| Crystal | Case | Method | Remark | d(Ir–H) [Å] | min. Ir-Ir bond distance [Å] | Maximum Ir–Ir bond length [Å] |
|---|---|---|---|---|---|---|
| bare Ir(111) | surface Ir atom (bonded to H and 9 Ir; level with the adsorbate-free surface's top heavy atom; one of 2 alike) beside the adsorbed product of the step AlHMe2 → AlMe2* + H*, coverage 0.98 per nm² | r2SCAN+rVV10 | the product may have lower forms | 1.95 | 2.67 | 2.77 |